DFT results

- tetragonal BaTiO3(100)/WSe2(0001): r2SCAN+rVV10 with HSE06 band edges valence offset (film less substrate) -1.90 eV, conduction offset (film less substrate) -0.01 eV
- cubic C(110)/CdZnTe2(100) [zincblende (110)]: r2SCAN+rVV10 with HSE06 band edges (remark: this method missed its lab check) valence offset (film less substrate) -0.33 eV